Task: estimate the LAK on r²SCAN geometries result for a Ga atom (bonded to 4 O; 3.22 Å from the defect) at an O vacancy (charge +2; the missing O was bonded to 2 Ga and 1 Zn; nearest metals Ga at 2.2 Å, Zn at 2.5 Å, Ga at 2.9 Å, Ga at 3.0 Å and Ga at 3.2 Å) in amorphous In-Ga-Zn-O (In:Ga:Zn = 1:4:1) (remark: such values missed their lab check; a learned potential made the glass; includes a lasting rearrangement of the glass).
Answer: ⁷¹Ga quadrupolar coupling constant C_Q -24.3 MHz

Q: What does HSE06 on r²SCAN geometries give for an O atom (bonded to 1 In and 2 Ga; 3.81 Å from the defect) at an O vacancy holding one H (charge +1; as H on metal; the missing O was bonded to 1 In and 2 Ga; nearest metals Ga at 1.6 Å, In at 2.5 Å, Ga at 2.8 Å, Ga at 2.8 Å and In at 3.2 Å) in amorphous In-Ga-Zn-O (In:Ga:Zn = 2:3:1) (remark: such values missed their lab check; a learned potential made the glass; includes a lasting rearrangement of the glass)?
A: The ¹⁷O C_Q is 5.98 MHz.

Q: What does r²SCAN on r²SCAN+rVV10 geometries give for the reaction Ta-N + HCl → Ta-Cl + H-N of one molecule with one Ta-N bond in vitreous Ta3N5 (attack at the Ta of one TaN6 unit, on a typical 2.12 Å bond whose leaving N is shared by 4 Ta at 88°, 99° and 171° to it) (remark: the same calculation in r2SCAN+rVV10 missed its lab check on reaction energies; a learned potential made the glass; other bonds change too; the search is unsure in glasses with a metal; the molecule splits at another bond first; the attacked bond doesn't fully break)?
A: The product-state energy with the free molecule plus empty glass as the zero of energy (negative = more stable) is 1.87 eV.

Q: What does RPBE give for Pt2Si (space group I4/mmm) ([001] tensile deformation with full transverse and shear relaxation) (remark: past the first instability in r2SCAN)?
A: The true stress at 32.5% elongation is 29.7 GPa, the true stress at 35% elongation is 30.0 GPa, the true stress at 37.5% elongation is 30.1 GPa, the true stress at 40% elongation is 30.0 GPa, the true stress at 42.5% elongation is 29.7 GPa and the true stress at 45% elongation is 29.3 GPa.

Q: What does r²SCAN+rVV10 give for a C atom (bonded to O and 2 C) of intact adsorbed hexafluoroacetylacetone (enol) on surface-hydroxylated m-HfO2(001) (7.6 OH_br/nm²) (θ = 0.95 nm⁻²) (remark: at best metastable, as a reacted form is lower)?
A: The C-O bond distance is 1.31 Å, the shortest C–C bond length is 1.35 Å, the longest C-C bond distance is 1.53 Å and the height above the topmost non-hydrogen atom of the adsorbate-free surface is 1.8 Å.

Task: estimate the DFT-HSE06 result for Be on C's site next to Ge on C's site in C (space group Fd-3m) (in its lowest form at each charge).
Answer: ΔE^f (q = 0, hydrostatic, ΔV/V0 = -1.5%) 484 meV, ΔE^f (q = 0, hydrostatic, ΔV/V0 = +1.5%) -479 meV, strain-induced change in formation energy of the defect in charge state 0, most favourable orientation, (001) biaxial strain of -2% 1102 meV, strain-induced change in formation energy of the defect in charge state 0, most favourable orientation, (001) biaxial strain of +2% -1158 meV, strain-induced shift in formation energy for the lowest-energy defect orientation, uniaxial stress along [110], -1% strain, q = 0 145 meV and strain-induced shift in formation energy for the lowest-energy defect orientation, uniaxial stress along [110], +1% strain, q = 0 -400 meV

Task: estimate the PBEsol ΔSCF on r²SCAN+rVV10 geometries result for a C atom (in C5H7O2; bonded to H and 2 C, and to W of the surface) of the adsorbed product of the step Cu(acac)2 → Cu(acac)* + acac* on adsorbate-free W(110) (θ = 0.88 nm⁻²) (remark: not checked against measurements; the product may have lower forms).
Answer: XPS chemical shift of C 1s vs. C bonded to 4 H in CH4(g) (adsorbate-free surface work function added) -1.60 eV

Task: estimate the transition-state theory with Eckart tunneling on r²SCAN-D4//ωB97X-D3(BJ) result for the gas-phase abstraction NbH3Cp2 + NH2 → NbH2Cp2 + NH3 (remark: not checked against measurements; overstated, as the saddle lies below the reactants).
Answer: log10 of the high-pressure-limit rate constant (cm³ molecule⁻¹ s⁻¹) at 100 °C -10.6, log10 of the high-pressure-limit rate constant (cm³ molecule⁻¹ s⁻¹) at 200 °C -11.0, log10 of the high-pressure-limit rate constant (cm³ molecule⁻¹ s⁻¹) at 300 °C -11.2 and log10 of the high-pressure-limit rate constant (cm³ molecule⁻¹ s⁻¹) at 400 °C -11.4

Q: What does DFT-r2SCAN give for Zn at the Nb position in NbSi2 (space group P6_222)?
A: The partial charge on zinc from Bader analysis is 0.41 e, the μ(Zn) is 0 Bohr magnetons, the V_rel is 0.2 Å3, the d_min(Zn-Si) is 2.61 Å and the d_min(Zn-Nb) is 3.22 Å.

Task: estimate the harmonic transition-state theory on rev-vdW-DF2 result for the reaction Al(C2H5)3* → Al(C2H5)2* + C2H5* on Al-terminated θ-CuAl2(001) precovered with 2.2 Me-amd per nm² (1.83 nm² cell, Me-amd: N,N'-dimethylacetamidinate) (remark: this method missed its lab check on clean surfaces' barriers; the layer has a lower arrangement that the search missed; the barrier may be too high, as the path starts above the reactants' lowest state; the saddle has no imaginary mode on a rigid slab; the layer rearranges into a higher form than its reference, and a lower one may exist; may be too fast, as any rise to the separated fragments isn't counted).
Answer: log10 of the reactive uptake coefficient at 300 °C, excluding site blocking by the layer -2.1

Task: estimate the HISS result for a Ga vacancy with added H near the interface of SiO2 on the polar faces of GaN (3.3 Å into the GaN from interface 1, the Ga face, (0001), of GaN against SiO2) (remark: one site in one model; the same calculation in HSE06 missed its lab check).
Answer: Et − Ev (0/-1), GaN 1.55 eV and Et − Ev (-1/-2), GaN 1.92 eV

Q: What does DFT-r2SCAN give for an O atom (bonded to 4 Zn; 2.60 Å from the defect) at interstitial H (charge -1; as a hydroxyl; nearest metals Zn at 2.4 Å, Zn at 2.4 Å, Zn at 2.5 Å, Zn at 2.6 Å and Zn at 2.6 Å) in amorphous InZnO_x (In/Zn = 1/5) (remark: such values missed their lab check; a learned potential made the glass; it may ionize in a larger cell; metals trap two of the electrons, and in HSE06 such forms are almost never as stable as charge +1; includes a lasting rearrangement of the glass)?
A: The ¹⁷O C_Q is 2.57 MHz and the EFG asymmetry parameter η is 0.28.

Q: What does rev-vdW-DF2 give for the reaction SiI3OCH3* → CH3O* + SiI3* on Si-terminated HfSi(210) (axes b < c < a) (remark: not checked against measurements; an adsorbate has partly split)?
A: The reaction energy with each species adsorbed separately is -0.63 eV.

Task: estimate the DFT-HSE06 result for Zn at the Sn position in cassiterite (SnO2) (charge +1, spin 3/2, about Cs symmetry, nucleus: Sn with 6 O at 2.01 to 2.15 Å, 2.15 Å from the atom with the most spin, mean of 2 alike) (remark: a lower, rearranged state exists).
Answer: integrated spin magnetization in the atom's Voronoi volume -0.006 electrons, s contribution to the site's PAW-sphere spin magnetisation -0.004 electrons, p-orbital spin population in the atom's PAW sphere -0.007 electrons, atomic d spin population ρd (PAW sphere) -0.002 electrons and f-projected spin magnetization within the atom's PAW sphere 0.001 electrons

Q: What does DFT-r2SCAN give for an O atom (bonded to 3 Ga at 1.83 to 1.93 Å) (the higher in coupling of 2 such) in amorphous GaZnO_x (Ga/Zn = 5/1) (non-defective cell, melt-quench realization 8) (remark: such values missed their lab check; a learned potential made the glass)?
A: The ¹⁷O C_Q is 5.60 MHz and the EFG asymmetry parameter η is 0.26.

Q: What does LAK with a full core hole on r²SCAN geometries give for an O atom (neighbours Ga at 1.89 Å (which has 4 O), Ga at 1.91 Å (4 O), Ga at 1.92 Å (4 O), Zn at 2.41 Å (4 O)) in amorphous GaZnO_x (Ga/Zn = 2/1) (undefected host, quenched structure no. 7, broadening width 1 eV, energies corrected to reproduce the experimental peak in ZnO) (remark: not checked against measurements; a learned potential made the glass)?
A: The O K-edge XAS cross section at the maximum of the sole peak is 1.70 Mb.

Q: What does rev-vdW-DF2 give for the reaction Ti(C6H6)2* → Ti(cyclo[CCHCHCHCHCH])(C6H6)* + H* on Si-terminated C54-TiSi2(111) precovered with 5.5 I per nm² (A = 1.82 nm²) (remark: this method missed its lab check on clean surfaces' barriers; the barrier may be too low, as DFT didn't follow the whole path)?
A: The activation barrier relative to the adsorbed reactant is 0.88 eV.

Q: What does DFT-r2SCAN give for Cr at the Ir/TiN coincidence phase boundary with (111) planes facing each other and Ti-terminated TiN (Γ = 1/1.02 atoms/nm², 16:13 interface supercell, twisted by 13.9°, TiN lattice strained 0.8% and 0.8%) (remark: not checked against measurements; an idealized interface, with no sites tried inside the TiN; the conductor would break within itself first)?
A: The free-surface segregation energy of a substitutional solute in iridium, segregated to the Ir fracture surface (negative if bound) is -0.23 eV.

Task: estimate the DD-PBE0 on HSE06 geometries result for Mg on Si's site next to interstitial O in β-Si3N4 (space group P63/m) (charge -1, spin 1/2, about Cs symmetry, nucleus: Mg with 4 N at 1.91 to 2.22 Å and 1 O at 2.25 Å, part of the defect, 2.25 Å from the atom with the most spin) (remark: the isotropic part lacks core polarization).
Answer: ²⁵Mg Fermi contact term a_iso 2.31 MHz and ²⁵Mg axial hyperfine parameter b (A∥ = a + 2b) -0.17 MHz

Task: estimate the r²SCAN+rVV10 result for the reaction O-H* + Ge2H6 → O-GeH3* + GeH4 (first ligand exchange; GeH3 = germyl) on (101)-oriented alpha-cristobalite SiO2 with a silanol number of 4.9 OH/nm2 (all single silanols) (simulation cell of area 1.63 nm²) (remark: not checked against measurements).
Answer: reactant adsorption energy (negative if bound) -0.36 eV, net energy change from isolated reactants to isolated products 0.02 eV, E_rxn at the preferred site among those considered (non-interacting reactants to non-interacting products) -0.05 eV, reaction energy from isolated reactants to adsorbed products (before desorption) -0.21 eV and ΔE for desorption of the volatile product 0.23 eV

Task: estimate the ωB97M-V/SMD//B3LYP-D4 result for the aqueous-phase oxidation of SiH2(OH)-GeH3 (a cluster representing SiGe) at the Si-Ge bond by the ClO⁻ ion (3 additional explicit water molecules, 1 M etchant, single-step oxidation) (remark: this method missed its lab check).
Answer: relative electronic energy of the pre-reactive complex (separated reactants set to zero) -45.7 kJ/mol, electronic energy of the transition state relative to the separated reactants (Si-O forms, Ge-O forms, Si-Ge breaks and O-Cl breaks) -36.3 kJ/mol and ΔE_elec of the product complex vs. separated reactants -503.3 kJ/mol

Task: estimate the HSE06-D3(BJ)//r²SCAN+rVV10 result for the reaction O-H* + Zr(NEt2)4 → O-Zr(NEt2)3* + HNEt2 (first ligand exchange) on monoclinic ZrO2(-111) bearing 4.5 bridging OH per nm² (hydroxylated) (simulation cell of area 1.33 nm²).
Answer: E_LUMO − E_vac of the slab after reaction, with any gaseous byproduct removed -1.38 eV

Q: What does RPBE give for Ag at the coincidence interface of Cu(111) with W(110) (one solute atom per 1.11 nm², matched at 10:8 surface cells, rotated by 5.3°, W strained by -0.3% and -2.3%) (remark: the same calculation in r2SCAN missed its lab check; an idealized interface, with no sites tried inside the W; the conductor would break within itself first)?
A: The Rice-Wang change in work of separation per solute atom, solute on the W fracture surface (negative if embrittling) is -0.63 eV.

Q: What does ωB97X-D3(BJ) give for gaseous TiCl3(hmds)⁺ (doublet, cation of: (bis(trimethylsilyl)amido)trichlorotitanium)?
A: The Ti–Cl interatomic distance (central atom to ligand) is 2.142 Å, the r(Ti-N) is 1.983 Å, the smallest Cl–Ti–Cl bond angle is 108 deg, the largest Cl–Ti–Cl bond angle is 116 deg, the smallest Cl–Ti–N valence angle is 105 deg and the θ_max(Cl–Ti–N) is 113 deg.

Q: What does ωB97M-V//ωB97X-D3(BJ) give for the gas-phase dissociative electron attachment e⁻ + Y(NH2)(NMe2)2 → Y(NMe2)2⁻ + NH2 (remark: not checked against measurements)?
A: The thermochemical onset at 0 K is 3.46 eV.

Task: estimate the DD-r²SCAN result for an Ag–H defect pair (Ag_Zn–H_i) in wurtzite ZnO (lowest-energy configuration for each charge state) (remark: not checked against measurements).
Answer: lowest principal elastic dipole moment at charge 0 (positive sign: defect expands the lattice) 12.0 eV, second-largest principal component of the elastic dipole tensor for charge state 0 (positive if the defect expands the lattice) 12.1 eV and largest eigenvalue of the defect force-dipole tensor at charge 0 (positive when the defect expands the lattice) 12.5 eV

Q: What does r²SCAN+rVV10 give for an individual W adatom on Cu(110) at +1.5% (tensile) in-plane biaxial strain (remark: this method missed its lab check on metal adatoms; functionals disagree on its spin; one such structure, met by chance)?
A: The E_ads relative to the isolated atom, incorporated or surface-restructured configuration is -5.001 eV.

Q: What does LAK on r²SCAN geometries give for an O atom (bonded to 1 Ga and 3 Zn; 3.69 Å from the defect) at interstitial H (charge +1; as a hydroxyl; nearest metals Zn at 2.4 Å, Zn at 2.4 Å, Zn at 2.6 Å, Ga at 2.7 Å and Zn at 2.7 Å) in amorphous Ga-Zn oxide (Ga:Zn = 1:1) (remark: such values missed their lab check; a learned potential made the glass; includes a lasting rearrangement of the glass)?
A: The ¹⁷O C_Q is -3.13 MHz.

Q: What does PBEsol ΔSCF on r²SCAN geometries give for a Be–Ca defect pair (Be_Ga–Ca_Ga) in β-Ga2O3 (space group C2/m) (charge 0, on the Ga site with 4 O at 1.84 to 1.87 Å and the Ga site with 6 O at 1.94 to 2.08 Å, atom: Be with 4 O at 1.57 to 1.72 Å, part of the defect) (remark: such values missed their lab check, which had only other elements)?
A: The ΔEB(Be 1s) relative to Be_Ga (q = -1) is 0.87 eV.

Q: What does r²SCAN+rVV10 give for boron diffusion in the Rh lattice (remark: the same calculation in r2SCAN missed its lab check)?
A: The ΔE_sub of B relative to the most stable B state there is 1.28 eV and the interstitial boron energy relative to the most stable boron state there is 0.00 eV.

Q: What does r²SCAN+rVV10 give for a free-standing (001) film of 6 cation layers cut from monoclinic (P21/c) Hf0.5Zr0.5O2 (Hf and Zr in alternate planes, 2×1 cell, bare, doped with 1 Sr for Hf and 1 O vacancy per 53 Å² cell, dopants in the outermost cation layer at the face with the lower vacuum level before doping) (remark: not checked against measurements; includes a lasting rearrangement of the host; the k-mesh can miss a band edge)?
A: The ionization energy of the face with the higher pre-doping vacuum level is 7.96 eV, the ionisation energy at the face with the lower vacuum level before doping is 6.19 eV, the electron affinity of the surface that had the higher vacuum level before doping is 4.06 eV, the χ, face with the lower vacuum level pre-doping is 2.28 eV and the calculated bandgap energy (counting any surface states) is 3.90 eV.

Task: estimate the DFT-PBEsol result for perovskite BaTiO3:In,F (1 In_Ti + 1 F_O per 8 f.u.) (most stable configuration found, fully relaxed, P1 symmetry, pseudocubic a ≤ b ≤ c, clamped single-domain values at 0 K) (remark: the same calculation in r2SCAN+rVV10 missed its lab check; the cell is polar, so this may be a frozen ferroelectric's response).
Answer: average total (electronic + ionic) dielectric constant 39.1, static εr (E ∥ a) 47.2, static permittivity in the b direction 33.6 and εc(0) 36.4